a mean-field microkinetic model on RPBE//rev-vdW-DF2 (worse than guessing on published processes) predicts that ruthenium thermal ALD on Ru(0001), metal precursor [RuCl2(CO)3]2, co-reactant O2 (doses: 10 Pa for 2 s then 100 Pa for 10 s, with 5 s purges) (remark: this model missed its lab check; the model has no sink for the precursor's carbon, so any that stays limits growth; no growth of Ru, with solid RuO2 favoured; that may be false, as this functional puts deposition too far uphill) has a net areal density of Ru atoms added per cycle at 100 °C of 0.00 atoms/nm², a net areal density of Ru atoms added per cycle at 200 °C of 0.00 atoms/nm² and a net areal density of Ru atoms added per cycle at 300 °C of 0.00 atoms/nm².